Calculated properties

PET-MAD-S 1.6 (machine-learned potential) gives monoclinic Ga4NAsPSb (C2) a mixing energy relative to Ga4NAs2Sb and Ga4NP2Sb in the I-42m structure of 1.053 meV atom⁻¹.